With PBEsol, we obtain for ordered In0.6Ga0.4P0.8As0.2 (Imm2) a mean atomic volume of 24 Å^3/atom.
Calculations on SnPtSe4 (P2/m) with rev-vdW-DF2 yield a mean atomic volume of 23 Å^3/atom.